Simulation summary

Q: What does r²SCAN give for NdCuW2O8 in #2?
A: The minimum W–O interatomic distance is 1.77 Å, the minimum Cu–O interatomic distance is 1.83 Å and the minimum Nd–O interatomic distance is 2.38 Å.